DFT results

Within hybrid DFT (HSE06), TlGaMo2O8 (#164) is found to have a calculated band gap Eg of 5.27 eV.